DFT-PBEsol predicts that Al2PAs (Cm, no. 8) has an a of 13.08 angstrom, a b of 3.945 angstrom, a c-axis lattice parameter of 6.834 angstrom, a density of 3.058 g/cm3 and a mean NN distance of 2.394 angstrom.